Na2Te(110) [Fm-3m]/InTaO4(010) [P2/c] interface / r2SCAN+rVV10 with HSE06 band edges / VBO (Na2Te relative to InTaO4) 2.24 eV / CBO (Na2Te relative to InTaO4) -0.40 eV